Simulation summary

rhombohedral Ca3PtO6 [R-3, #148]; r2SCAN (remark: metallic, and in good metals electrons carry most of the heat); Pugh ratio (K/G): 2.78; speed of longitudinal sound waves: 5.81 km/s; v_t: 2.87 km/s; Debye sound velocity v_D: 3.22 km/s; θ_Debye: 399 K; minimum lattice thermal conductivity: 1.1 W/m·K
orthorhombic LaSnSb3 [Pbcm, #57]; r²SCAN+rVV10; intraband plasma frequency: 3.77 eV; rms electron group velocity at E_F: 6.37 ×10⁵ m/s; ρ·λ: 25.1 ×10⁻¹⁶ Ω m²; minimum plasma frequency: 1.29 eV; maximum plasma energy ħω_p: 4.80 eV; ρλ product along the best axis: 16.1 ×10⁻¹⁶ Ω m²
tetragonal KNa2O(OH) [I4mm, #107]; r2SCAN; conduction-band density-of-states effective mass: 0.41 m_0; electron effective density of states (Nc) at 300 K: 6.6e+18 cm⁻³; spacing of the two lowest CBs: 3.15 eV; hole effective mass m_h*: 4.5 m_0; hole density-of-states effective mass: 24 m_0; N_v at 300 K: 2.9e+21 cm⁻³
monoclinic RbPuBr6 [C2/m, #12]; r²SCAN+rVV10; CBM effective mass: 4.60 m_0
tetragonal Sc2O2Te [I4/mmm, #139]; r2SCAN; atomic volume: 16.2 A^3/atom
orthorhombic HfGa3Al2 [Cmmm, #65]; r2SCAN; Hf 5d partial density of states at the Fermi level per eV per Hf atom: 0.67; Ga 4s partial density of states at the Fermi level per eV per Ga atom: 0.089; Ga 4p partial density of states at the Fermi level per eV per Ga atom: 0.20; Al 3p partial density of states at the Fermi level per eV per Al atom: 0.22
orthorhombic Sc2Co2Si [Immm, #71]; r2SCAN; optical dielectric constant (real part, 633 nm): 3.9; imaginary part of the relative permittivity at 633 nm: 21
In4Ge [C2/m]; r2SCAN; R(450 nm): 85 %; R(550 nm): 83 %; R(633 nm): 83 %; R(650 nm): 82 %